With r²SCAN, we obtain for Y2CoIr4P3 (P-4m2) a states at Fermi level with spin-orbit coupling of 0.39 per eV per atom and a cohesive energy with spin-orbit coupling of 5.81 eV/atom. Calculations on manganese selenate (Cmcm) with r2SCAN+U yield a computed band gap of 2.6 eV. With r²SCAN, we obtain for CsGaCr2O8 (C2/m) a nearest neighbours (Cr–O) of 1.60 Å, a nearest neighbours (Ga–O) of 1.96 Å and a nearest neighbours (Cs–O) of 3.15 Å. With HSE06, we obtain for CaMnOS (Pnma) a computed least direct gap of 3.72 eV.